First-principles data

formula & system & theory & remark & result \\
\hline
Pd on N's site in free-standing monolayer h-BN & - & dielectric-dependent range-separated hybrid r²SCAN & such values missed their lab check & (0/+1) level relative to the valence band maximum 3.59 eV; CTL (+1/0) w.r.t. vacuum -4.25 eV; (-1/0) level relative to the valence band maximum 6.35 eV; CTL (0/-1) w.r.t. vacuum -1.50 eV \\
pre-reaction complex of the gas-phase oxidative addition MoCl$_{4}$ + SiH$_{4}$ → MoH(SiH$_{3}$)Cl$_{4}$ & triplet & r²SCAN-D4//ωB97X-D3(BJ) & not checked against measurements & H(298 K) − ΣH(free reactants, 298 K) -6.0 kJ mol⁻¹ \\
wet-etch step in which aqueous HF$_{2}$⁻ breaks the Ge-Si bond of Ge(OSiH$_{3}$)$_{3}$-SiH$_{3}$ (cluster model for SiGe with native oxide on top) & 3 further explicit waters, etchant at 1 mol/L, associative path & r²SCAN-D4/SMD//B3LYP-D4 & this method missed its lab check; the change with temperature is unreliable; B3LYP-D4 and ωB97M-V disagree, so the saddle may be misplaced; ωB97M-V's barriers for Ge and SiGe are far above those from measured etch rates & log10 of the Eyring rate constant per bond (s⁻¹) at 80 °C and 1 M etchant -10.1 \\
the reaction CN* → C* + N* on Mo/N-terminated β-Mo2N(001) & - & rev-vdW-DF2 & this method missed its lab check; a lower path, on which other bonds change too, may exist & activation barrier relative to the adsorbed reactant 1.95 eV \\
vapor-phase conversion of ZnCl$_{2}$ and SiH$_{2}$Cl$_{2}$ into ZnHCl and SiHCl$_{3}$ by exchange of ligands & - & ωB97X-D3(BJ) & - & Δ$_{r}$S(298 K, 1 bar) -2.4 J/(mol K); ΔZPE of reaction -3.4 kJ mol⁻¹ \\
Al$_{2}$O$_{3}$/GaN(0001) & O vacancy (charge 0; 2.7 Å into the amorphous Al2O3 from the interface at the Ga face (0001) of GaN; nearest its centre are Al at 1.4 Å, Al at 1.8 Å and Al at 1.9 Å) in a stack & PBEsol on HSE06 geometries & atoms' shifts narrowly missed their lab check; one small model of the interface; the glass has partly ordered & defect-induced initial-state O 1s CLS of a single atom at 2.8 Å from the centre of the defect 0.10 eV; defect-induced chemical shift of the oxygen 1s binding energy (initial state, one atom, lower-valued of 2 environments at 2.9 Å from the defect centre) -0.20 eV; initial-state O 1s core-level shift (CLS) in binding energy due to the defect for a single atom at 2.9 Å from its centre (higher in value of 2 inequivalent sites there) 0.00 eV; defect-induced initial-state O 1s CLS of a single atom at 3.1 Å from the centre of the defect -0.33 eV; initial-state contribution to the defect-induced O 1s binding-energy shift ΔE$_{B}$ of an individual atom 3.2 Å from the defect center (algebraically 3rd highest of 3 distinct shifts at that distance) -0.10 eV; defect-induced ΔE$_{B}$(O 1s) (initial state, one atom 3.2 Å from the defect center, 2nd highest of 3 distinct values there) 0.05 eV \\
the reaction Pt(CH3)2(cod)* + H* → Pt(CH3)(cod)* + CH4* on Si-terminated PtSi(011) (axes b < a < c) & cod: 1,5-cyclooctadiene & harmonic transition-state theory on RPBE//rev-vdW-DF2 & - & log10 of the site-normalized forward rate constant in s⁻¹ at unit coverages, 200 °C 2.2; log10 of the site-normalized forward rate constant in s⁻¹ at unit coverages, 300 °C 4.0; log10 of the site-normalized forward rate constant in s⁻¹ at unit coverages, 400 °C 5.3; log10 k$_{b}$ (s⁻¹ per site, unit coverages) at 300 °C -4.1 \\
gaseous InCl3(py) & name: trichloro(pyridine)indium & ωB97M-V//ωB97X-D3(BJ) & - & Cl 3p character of the orbital vacated on vertical ionization 99 %; √⟨r²⟩ of the orbital emptied upon vertical ionization 1.9 Å \\